1. Al₈RuFe₃Ti₄ (P4̄3m): r²SCAN average volume per atom 14 Å3/atom
2. Sr2NiMoO6 (Fm-3m): MACE-MPA-0 (machine-learned potential) arithmetic mean of the Voigt and Reuss shear moduli 75.42 GPa, Hill-averaged Young's modulus 192.8 GPa, elastic stiffness constant C11 235.4 GPa, elastic stiffness constant C12 99.88 GPa, elastic stiffness constant C44 81.00 GPa, Poisson's ratio (Hill) 0.278
3. MnScAsO (P4/nmm): PBEsol near-Fermi-level density of states (DOS, window half-width ≈ 0.4 eV) 0.382 states/eV per atom, DOS spin polarization near EF -22.94 %, maximum local spin moment 1.688 μB
4. VNa₃O₃S (R3c), Si_V defect, substituted fraction x = 1/4: rMGGAC net magnetic moment of the simulation cell (spin only) 1 μB, maximum local spin moment 0.290 μB